WMoS2Se2 (space group Pm), sheet, 2 layers / PBE+D3(BJ) (remark: doubtful) / electron effective mass m*: 0.80 m_0
NaLiSi4N6 (space group Cm) / rSCAN / electron effective mass m*: 0.46 m_0
YScInGaN4 (space group P2/m) / PBEsol / electron effective mass m*: 0.45 m_0
CsCl-type cesium bromide (space group Pm-3m) / PBEsol / electron effective mass m*: 0.29 m_0
NaLiCoAlO4 (space group Cm) / PBE+U / electron effective mass m*: 1.60 m_0
SnGe2SiO8 (space group P-1) / AM05 / electron effective mass m*: 0.26 m_0
ordered Ga0.8Al0.2P (space group Imm2) / PBE (remark: doubtful) / electron effective mass m*: 0.34 m_0
Cs4Hg2Te3S (space group Pm) / PBEsol / electron effective mass m*: 0.41 m_0